| formula | space group | case | functional | result |
|---|---|---|---|---|
| tetragonal SrCo<sub>2</sub>Ge<sub>2</sub>(101) surface | I4/mmm | top layer half a layer of Sr, then Co | DFT-r2SCAN | perpendicular relaxation of the outermost strontium atoms away from the slab's central plane -0.11 Å |
| triclinic Ba<sub>2</sub>Zn<sub>2</sub>B<sub>6</sub>O<sub>13</sub>(001) surface | P-1 | top layer O, then Zn | DFT-r2SCAN | perpendicular relaxation of the outermost oxygen atoms away from the slab's central plane 0.05 Å |
| tetragonal La<sub>7</sub>GaBi<sub>2</sub>N<sub>2</sub>(101) surface | I4/mmm | top layer half a layer of Ga, then La | r²SCAN+rVV10 | perpendicular relaxation of the outermost gallium atoms away from the slab's central plane -0.53 Å |
| ZnInCrS4 | Imma | (110) surface, ending in half a plane of Zn over S | DFT-r2SCAN | perpendicular relaxation of the outermost zinc atoms away from the slab's central plane -1.35 Å |
| trigonal Ti<sub>2</sub>Co<sub>3</sub>Ga(11-20) surface | P-3m1 | top layer Ti<sub>2</sub>Co<sub>3</sub>Ga, then Ti<sub>2</sub>Co<sub>3</sub>Ga | DFT-r2SCAN | perpendicular relaxation of the outermost cobalt atoms away from the slab's central plane -0.11 Å; perpendicular relaxation of the outermost gallium atoms away from the slab's central plane 0.02 Å |
| LaScPt2Si2 | P-3m1 | (10-12) surface, ending in Si over Pt | DFT-r2SCAN | perpendicular relaxation of the outermost silicon atoms away from the slab's central plane -0.23 Å |
| trigonal SrCd<sub>2</sub>Sb<sub>2</sub>(10-12) surface | P-3m1 | top layer half a layer of Sr, then Cd | r²SCAN+rVV10 | perpendicular relaxation of the outermost strontium atoms away from the slab's central plane -0.21 Å |
| orthorhombic Nb<sub>3</sub>B<sub>4</sub>(101) surface | Immm | top layer B, then Nb and B | DFT-r2SCAN | perpendicular relaxation of the outermost boron atoms away from the slab's central plane -0.15 Å |
| monoclinic Sc<sub>3</sub>ZrO<sub>6</sub>(30-1) surface | P2<sub>1</sub>/m | top layer O, then 2 O, O and 2 O | DFT-r2SCAN | perpendicular relaxation of the outermost oxygen atoms away from the slab's central plane -0.27 Å |
| rhombohedral RbSbF<sub>6</sub>(11-20) surface | R-3 | top layer F, then F and F | DFT-r2SCAN | perpendicular relaxation of the outermost fluorine atoms away from the slab's central plane 0.01 Å |
| orthorhombic BaCu(PO<sub>4</sub>)F(100) surface | P2<sub>1</sub>2<sub>1</sub>2<sub>1</sub> | top layer O, then O | DFT-r2SCAN | perpendicular relaxation of the outermost oxygen atoms away from the slab's central plane 0.02 Å |
| orthorhombic V<sub>2</sub>SiO<sub>4</sub>(100) surface | Pnma | top layer V, then 2 O | r²SCAN+U | perpendicular relaxation of the outermost vanadium atoms away from the slab's central plane -0.32 Å |
| orthorhombic PrNiGe<sub>2</sub>(131) surface | Cmcm | top layer Ni, then Ge | DFT-r2SCAN | perpendicular relaxation of the outermost nickel atoms away from the slab's central plane -0.47 Å |
| natisite-type Na<sub>2</sub>TiGeO<sub>5</sub>(001) surface | - | top layer half a layer of Na, then O | DFT-r2SCAN | perpendicular relaxation of the outermost sodium atoms away from the slab's central plane -0.43 Å |
| rhombohedral Sc<sub>4</sub>Pt<sub>3</sub>Zn(11-20) surface | R-3m | top layer Sc<sub>4</sub>Pt<sub>3</sub>Zn, then Sc<sub>4</sub>Pt<sub>3</sub>Zn | DFT-r2SCAN | perpendicular relaxation of the outermost scandium atoms away from the slab's central plane 0.04 Å; perpendicular relaxation of the outermost platinum atoms away from the slab's central plane -0.26 Å; perpendicular relaxation of the outermost zinc atoms away from the slab's central plane 0.01 Å |
| rhombohedral K<sub>2</sub>Pb(OH)<sub>6</sub>(0001) surface | R-3 | top layer 3 H, then 3 O | DFT-r2SCAN | perpendicular relaxation of the outermost hydrogen atoms away from the slab's central plane 0.13 Å |
| beta-CdP<sub>2</sub>(001) surface | P4<sub>3</sub>2<sub>1</sub>2 | top layer Cd, then P | DFT-r2SCAN | perpendicular relaxation of the outermost cadmium atoms away from the slab's central plane -0.41 Å |
| triclinic CaNbO<sub>4</sub>(001) surface | P-1 | top layer 2 O, then Ca | DFT-r2SCAN | perpendicular relaxation of the outermost oxygen atoms away from the slab's central plane -0.06 Å |
| orthorhombic Sc<sub>2</sub>SbSe(001) surface | Pnma | top layer Sc, then Sb | DFT-r2SCAN | perpendicular relaxation of the outermost scandium atoms away from the slab's central plane -0.47 Å |
| LaCuW2O8 | P-1 | (010) surface, ending in O over O | DFT-r2SCAN | perpendicular relaxation of the outermost oxygen atoms away from the slab's central plane 0.16 Å |
| tetragonal Pd<sub>2</sub>Si(100) surface | P4/nmm | top layer half a layer of Pd<sub>2</sub>Si, then Pd<sub>2</sub>Si | DFT-r2SCAN | perpendicular relaxation of the outermost silicon atoms away from the slab's central plane -0.47 Å |
| trigonal GdAl<sub>2</sub>Si<sub>2</sub>(10-11) surface | P-3m1 | top layer Al, then Si | DFT-r2SCAN | perpendicular relaxation of the outermost aluminum atoms away from the slab's central plane -0.44 Å |
| tetragonal UOSe(113) surface | P4/nmm | top layer Se, then U | DFT-r2SCAN | perpendicular relaxation of the outermost selenium atoms away from the slab's central plane -0.14 Å |
| BaSn2Sb2 | R-3m | (01-12) surface, ending in Sn over Sb | r²SCAN+rVV10 | perpendicular relaxation of the outermost tin atoms away from the slab's central plane -0.55 Å |